| crystal | space group | functional | remark | mixing energy relative to RbI and RbH in the Fm-3m structure [meV per atom] |
|---|---|---|---|---|
| Rb2HI | #123 | r²SCAN | doubtful: the cell and its end members may not have kept one structure | 113.5 |